Pt7Au3Se20 (C2/m), no spin | r2SCAN+rVV10 | density 9.46 g/cc | atomization energy per atom 3.87 eV atom⁻¹ | density of states at the Fermi energy 0.303 per eV per atom
Ni2MnGa (I4/mmm) | DFT (r2SCAN) | density 8.38 g/cc | energy above the convex hull of competing phases -38 meV/atom | atomization energy per atom 4.23 eV atom⁻¹ | density of states at the Fermi energy 0.35 per eV per atom [experiment: Ni2MnGa (L21, Fm-3m): density 8.13 g/cm³ (powder, X-ray density from cell 5.825 A, X-ray diffraction)]
Li2ZnSiSe2S2 (Pmn2_1) | DFT (r2SCAN) | density 3.25 g/cc | energy above the convex hull of competing phases 3 meV/atom | atomization energy per atom 3.61 eV atom⁻¹
Ra9Sn4O17 (I-4) | DFT (r2SCAN) | density 8.62 g/cc | energy above the convex hull of competing phases 18 meV/atom | atomization energy per atom 4.96 eV atom⁻¹
NaY2F7 (R-3m) | DFT (r2SCAN) | density 3.94 g/cc | energy above the convex hull of competing phases 65 meV/atom | atomization energy per atom 5.68 eV atom⁻¹
ZnAlMoO4 (P-4m2) | DFT (r2SCAN) | density 5.86 g/cc | energy above the convex hull of competing phases 24 meV/atom | atomization energy per atom 5.50 eV atom⁻¹
Y7ScO12 (C2/c) | DFT (r2SCAN) | density 4.91 g/cc | energy above the convex hull of competing phases 14 meV/atom | atomization energy per atom 7.21 eV atom⁻¹
Mg2ScSbN4 (P2/c) | r2SCAN+rVV10 | density 5.17 g/cc | energy above the convex hull of competing phases 42 meV/atom | atomization energy per atom 4.70 eV atom⁻¹
Ba2LaAc2AsS4 (I4/mmm) | DFT (r2SCAN) | density 5.86 g/cc | energy above the convex hull of competing phases 19 meV/atom | atomization energy per atom 5.24 eV atom⁻¹ | density of states at the Fermi energy 0.32 per eV per atom
Ga13BiAs12 (R3) | DFT (r2SCAN) | density 5.51 g/cc | energy above the convex hull of competing phases 15 meV/atom | atomization energy per atom 3.24 eV atom⁻¹
CaLu3BiSi3O13 (P-3) | DFT (r2SCAN) | density 6.98 g/cc | energy above the convex hull of competing phases 16 meV/atom | atomization energy per atom 6.47 eV atom⁻¹
Rh2TiIn (C2/m) | DFT (r2SCAN) | density 9.82 g/cc | atomization energy per atom 5.22 eV atom⁻¹ | density of states at the Fermi energy 0.268 per eV per atom
LaRuIrSi2 (P4/nmm) | DFT (r2SCAN) | density 9.20 g/cc | atomization energy per atom 6.32 eV atom⁻¹ | density of states at the Fermi energy 0.517 per eV per atom
KB9As2P8 (C222) | DFT (r2SCAN) | density 3.33 g/cc | energy above the convex hull of competing phases 42 meV/atom | atomization energy per atom 4.89 eV atom⁻¹
Ca3VO4 (Pm-3m) | r2SCAN+U | density 3.80 g/cc | energy above the convex hull of competing phases 71 meV/atom
YCuO3 (C2) | r2SCAN+U | density 5.36 g/cc | energy above the convex hull of competing phases 113 meV/atom | density of states at the Fermi energy 0.06 per eV per atom
H2SiCO (I4/m), ISPIN = 1 | r2SCAN+rVV10 | density 1.94 g/cc | atomization energy per atom 5.08 eV atom⁻¹
K2Ba2ZrTiTa2O12 (R-3m) | DFT (r2SCAN) | density 6.55 g/cc | energy above the convex hull of competing phases 11 meV/atom | atomization energy per atom 6.52 eV atom⁻¹
Mn2Ni3Si (P6_3/mmc) | DFT (r2SCAN) | density 7.29 g/cc | energy above the convex hull of competing phases 4 meV/atom | atomization energy per atom 4.62 eV atom⁻¹ | density of states at the Fermi energy 0.55 per eV per atom
KPb4Sn10MoTe16 (P4/mmm) | r2SCAN+rVV10 | density 6.73 g/cc | energy above the convex hull of competing phases 43 meV/atom | atomization energy per atom 3.26 eV atom⁻¹ | density of states at the Fermi energy 0.01 per eV per atom
Sr4Ce4O11(O2) (Pm) | DFT (r2SCAN) | density 5.70 g/cc | atomization energy per atom 6.11 eV atom⁻¹
Ba4Mn4MoO3(PO4)(P2O7)3 (P1) | r2SCAN+U | density 4.26 g/cc | energy above the convex hull of competing phases 35 meV/atom
Zr4Nb2C5As (P6_3/mmc) | DFT (r2SCAN) | density 7.05 g/cc | energy above the convex hull of competing phases 39 meV/atom | atomization energy per atom 7.30 eV atom⁻¹ | density of states at the Fermi energy 0.44 per eV per atom
GdAcUO6 (P2_1/m) | DFT (r2SCAN) | density 9.21 g/cc | energy above the convex hull of competing phases 17 meV/atom | atomization energy per atom 6.97 eV atom⁻¹
HoInTe2 (R-3m) | r2SCAN+rVV10 | density 6.76 g/cc | energy above the convex hull of competing phases 21 meV/atom
Tl2Ba2HfNb2O10 (Cmcm) | DFT (r2SCAN) | density 7.68 g/cc | energy above the convex hull of competing phases 2 meV/atom | atomization energy per atom 6.14 eV atom⁻¹
LaCoSi3 (I4mm) | DFT (r2SCAN) | density 5.60 g/cc | energy above the convex hull of competing phases -5 meV/atom | atomization energy per atom 5.15 eV atom⁻¹ | density of states at the Fermi energy 0.37 per eV per atom
W2NiRh2Ir3 (Amm2) | DFT (r2SCAN) | density 18.02 g/cc | energy above the convex hull of competing phases 31 meV/atom | atomization energy per atom 6.88 eV atom⁻¹ | density of states at the Fermi energy 0.63 per eV per atom
MgWO4·H2O (Pnma) | DFT (r2SCAN) | density 4.55 g/cc | energy above the convex hull of competing phases 30 meV/atom | atomization energy per atom 5.26 eV atom⁻¹
Rh2CuGa4 (R3m), ISPIN = 1 | DFT (r2SCAN) | density 8.85 g/cc | atomization energy per atom 4.20 eV atom⁻¹ | density of states at the Fermi energy 0.31 per eV per atom
Ni8Zn2Si14H (Imm2), ISPIN = 1 | DFT (r2SCAN) | density 5.22 g/cc | atomization energy per atom 4.62 eV atom⁻¹ | density of states at the Fermi energy 0.173 per eV per atom
BaLa2ZnSe4S (I4/mcm) | r2SCAN+rVV10 | density 5.79 g/cc | energy above the convex hull of competing phases 15 meV/atom | atomization energy per atom 4.97 eV atom⁻¹